HSE06-D3(BJ)//r2SCAN+rVV10 with a CCSD(T) cluster correction run on (101) surface of α-cristobalite SiO₂ at a coverage of 4.9 NH₂ nm⁻², reaction N-H* + AlMe3 → N-AlMe2* + CH4 (first ligand exchange), simulation cell of area 1.63 nm² (remark: r2SCAN+rVV10 missed its lab check on barriers; the surface is metastable, as it has a lower form) finished: transition-state energy above the adsorbed reactants = 1.41 eV, transition state energy ETS referenced to the non-interacting reactants = -0.16 eV, backward activation energy from the adsorbed product complex = 1.62 eV
rev-vdW-DF2//r2SCAN+rVV10 run on otherwise H-covered GaN(0001)-2×2 with N adatoms, reaction Cl* + H* → HCl(g) (recombinative desorption) at an adatom and the nearest rest atom (N-H and Ga-Cl), 1.05 nm² cell (remark: r2SCAN+rVV10 missed its lab check on barriers; no saddle was found) finished: forward reaction barrier, Ea,fwd = 4.23 eV
RPBE//r2SCAN+rVV10 run on hydroxylated α-Al2O3(0001), with 15.3 bridging OH per nm², reaction O-H* + Hf(MeCp)2Me(OMe) → O-Hf(MeCp)2(OMe)* + CH4 (first ligand exchange), 1.37 nm² cell (remark: r2SCAN+rVV10 missed its lab check on barriers) finished: transition-state energy relative to the adsorbed state = 2.69 eV, relative energy of the transition state (zero = separated reactants) = 3.17 eV, backward barrier from the adsorbed products = 2.60 eV, overall reaction barrier, maximum energy rise from any state to a subsequent state, including product desorption = 3.17 eV
HSE06-D3(BJ)//r2SCAN+rVV10 with a ωB97M-V cluster correction run on otherwise Cl-covered Si(001)-2×1, reaction Si4H10(g) → Si2H5* + Si2H5* (dissociative adsorption) at the two atoms of one dimer (bare Si and bare Si), 2.36 nm² cell (remark: r2SCAN+rVV10 missed its lab check on barriers; a lower path may exist) finished: transition-state energy relative to the adsorbed state = 0.91 eV, relative energy of the transition state (zero = separated reactants) = -0.14 eV, ΔE‡_rev = 2.73 eV, overall energy barrier (largest rise from any state to a later one) = 0.91 eV
ωB97M-V//r2SCAN+rVV10 run on β-Si₃N₄(0001) terminated with 6.0 NH₂ and 6.0 NH groups per nm², reaction N-H* + RuCp2 → N-Ru(C5H5)* + CpH (first ligand exchange), surface supercell of 1.50 nm² (remark: r2SCAN+rVV10 missed its lab check on barriers) finished: transition-state energy relative to the adsorbed state = 3.06 eV, relative energy of the transition state (zero = separated reactants) = 2.43 eV, backward barrier from the adsorbed products = 0.76 eV, overall reaction barrier, maximum energy rise from any state to a subsequent state, including product desorption = 3.45 eV
RPBE//r2SCAN+rVV10 run on otherwise clean silicon (001) surface with 2×1 periodicity and a single germanium atom immediately below the reaction site, reaction SiH2Cl* → SiH2* + Cl* (decomposition of an adsorbed fragment; the group's Cl moves to a surface Si atom that is three or more bonds from its site, and its Si atom bonds to a surface Si atom that is two bonds from its site) at the two atoms of one dimer (Si-SiH2Cl and Si-Cl), surface supercell of 2.36 nm² (remark: r2SCAN+rVV10 missed its lab check on barriers; a state with two lone dangling bonds may have a lower, spin-polarized form) finished: forward reaction barrier, Ea,fwd = 0.83 eV, ΔE‡_rev = 1.16 eV
HSE06-D3(BJ)//r2SCAN+rVV10 run on (2×1)-reconstructed Ge(100) surface with each dimer atom capped by a single H, etch step (*Ge)2(*GeH)GeF + HF(g) + HF(g) → (*Ge)2GeF2 + *GeH2 + HF(g) (HF breaking the Ge-Ge dimer bond, with a second HF as the proton's relay), in-plane cell area of 1.28 nm² (remark: r2SCAN+rVV10 missed its lab check on barriers; a higher saddle may lie on the way) finished: intrinsic activation barrier (referenced to the adsorbed reactants) = 1.73 eV, transition state energy ETS referenced to the free reactants = 0.87 eV, backward barrier from the surface-bound products = 1.76 eV
RPBE//r2SCAN+rVV10 run on clean monoclinic HfO₂(-111), reaction Hf(NEtMe)4 → Hf(NEtMe)3* + NEtMe* (dissociative adsorption), surface supercell of 1.31 nm² (remark: r2SCAN+rVV10 missed its lab check on barriers; a higher saddle may lie on the way; a lower path may exist; a more strongly bound state lies off this path; crowded by its periodic images; the saddle covers only a later part of the step) finished: transition-state energy relative to the adsorbed state = 0.69 eV, overall energy barrier (largest rise from any state to a later one) = 1.38 eV